Simulation summary

- C14H8Mn2N12W [P-1, no. 2]: r2SCAN+rVV10 elastic tensor component C44 7.8 GPa, elastic tensor component C55 13.5 GPa, elastic tensor component C66 8.4 GPa, elastic tensor component C14 -3.0 GPa, elastic tensor component C15 -3.0 GPa, elastic tensor component C16 2.8 GPa